Computed values

| Crystal | Symmetry | Theory | Theoretical smallest direct gap [eV] |
|---|---|---|---|
| CdSO4 | Cmcm | DFT-HSE06 | 5.633 |